MnHfF6 [R-3] by DFT-HSE06 → net moment 0.6 μB/atom